BP (P63/mmc), -0.75% biaxial strain in the (0001) plane by GFN1-xTB (tight binding) (remark: doubtful) → conduction-band effective mass 0.26 m0; vs expt.: unstrained BP (zincblende, F-43m): electron mass 0.67 m_e (300 K)
RuZr$_{2}$Ge$_{2}$ (No. 127), +1% uniaxial strain along [110] by r2SCAN+SOC → calculated band gap 0.00 eV
Al$_{3}$Ga$_{5}$As$_{8}$ (No. 160), R3m order with 38% unlike pairs by r2SCAN meta-GGA → V/N 22.8 Å^3/atom
VNbCaO$_{6}$ (No. 8) by r2SCAN meta-GGA → shortest bond length from Ca to its first coordination sphere 2.316 Å, d$_{max}$ from Ca to its first coordination shell 2.392 Å
NdNiAl2 (Cmcm, #63) by SevenNet-l3i5 (machine-learned potential) → V/N 19.3 Å^3/atom
Al$_{4}$Ga$_{2}$P$_{5}$As (No. 156), -1.5% biaxial strain in the (0001) plane by HSE06 hybrid DFT → calculated band gap 1.89 eV
W$_{2}$Mo$_{2}$S$_{5}$Te$_{3}$ (No. 156) by rVV10 → V/N 21.2 Å^3/atom
Mn3HgS4 (Pmm2) by PET-OMat-S (machine-learned potential) (remark: not the ground state) → enthalpy of formation -0.44 eV/atom
Al$_{8}$N$_{2}$AsP$_{3}$Sb$_{2}$ (No. 5) by r2SCAN meta-GGA → enthalpy of formation -0.66 eV/atom
Cu$_{2}$Ni (No. 65) by DFT (PBEsol) → V/N 11.0 Å^3/atom
scheelite-type VYO$_{4}$ (No. 88), -1.5% uniaxial strain along [001] by DFT (PBEsol) (remark: doubtful) → conduction-band effective mass 3.01 m0
HfIn$_{2}$MgO$_{6}$ (No. 148), -1% uniaxial strain along [1-100] by DFT (PBEsol) → V/N 12.3 Å^3/atom
Sn$_{2}$Tl$_{4}$La$_{3}$ (No. 12) by DFT (PBEsol) → DOS within ~0.2 eV of E$_{F}$ 0.333 states/eV per atom
MoIrSi (P-62m) by MS2 (remark: doubtful: it includes the strain energy of another functional's geometry) → enthalpy of formation -0.39 eV/atom
AgH4C2N3Te2 (P21/c) by rVV10 → m$_{h}$* (harmonic average over directions) 1.367 m0
Au$_{2}$Ag$_{5}$ (No. 139) by HSE06 hybrid DFT (remark: doubtful: the k-mesh, or the interpolation on it, may be too coarse) → DOS within ~0.2 eV of E$_{F}$ 0.188 states/eV per atom